Calculated properties

Within PBEsol, a neutral O interstitial defect in hexagonal Pd3Mn (P63/mmc) (24-atom cell, Mn-rich growth conditions) is found to have a defect formation energy of -0.3 eV.

Neutral antisite Ca on the Ba sublattice (site 1 of 5) in orthorhombic CaBa5 (Amm2) (36-atom cell, Ca-rich growth conditions) was studied in PET-OMat-S (machine-learned potential), where its defect formation energy equals 0.2 eV.

Within optB88-vdW, neutral antisite Sc on the Zn sublattice (next to 8 Sc, 3 Si and 3 Zn) in rhombohedral Zn3Sc4Si (R-3m) (vs. pure elements, 32 atoms/cell) (remark: doubtful: it includes the strain energy of another functional's geometry) is found to have a defect formation energy of 1.3 eV.

Within HSE06, a neutral Pb vacancy (site 3 of 3) in Pb6SnS7 (Immm) (28-atom cell, from the pure elements) (remark: doubtful: it includes the strain energy of another functional's geometry) is found to have a defect formation energy of 1.6 eV.

A neutral O vacancy (next to 2 H) in H2NiSeO5 (C2/c) (36-atom cell, from the pure elements) was studied in rSCAN (remark: doubtful: it includes the strain energy of another functional's geometry), where its defect formation energy equals 4.3 eV.

Within r²SCAN, a neutral F interstitial defect in monoclinic Al5NAs4 (Cm) (vs. pure elements, 30 atoms/cell) is found to have a defect formation energy of -3.9 eV.

A neutral S vacancy (site 6 of 7) in Hf2Sn2S7Se (Pm) (24-atom cell, from the pure elements) was studied in HSE06+D3(BJ) (remark: doubtful: it includes the strain energy of another functional's geometry), where its defect formation energy equals 2.5 eV.

A neutral vacant Br site (site 2 of 2) in triclinic PtBr2I2 (P-1) (vs. pure elements, 30 atoms/cell) was studied in BEEF-vdW (remark: doubtful: it includes the strain energy of another functional's geometry), where its defect formation energy equals 0.9 eV.

Within HSE06+D3(BJ), a neutral Se vacancy (site 3 of 5) in SnPt2SSe5 (P3m1) (36-atom cell, from the pure elements) (remark: doubtful: it includes the strain energy of another functional's geometry) is found to have a defect formation energy of 1.9 eV.

Within r2SCAN+rVV10, a neutral Li interstitial defect in monoclinic Ti2HfMgO7 (C2) (vs. pure elements, 33 atoms/cell) (remark: doubtful: it includes the strain energy of another functional's geometry) is found to have a defect formation energy of -0.8 eV.

Within PET-OMat-S+D3(BJ) (machine-learned potential), a neutral Ga-on-Sc antisite (site 1 of 2) in ScGaO3 (R3) (40-atom cell, from the pure elements) is found to have a defect formation energy of 4.0 eV.

A neutral vacant O site (4-fold site) in triclinic MoNa4N2O2 (P-1) (vs. pure elements, 36 atoms/cell) was studied in HSE06, where its defect formation energy equals 4.8 eV.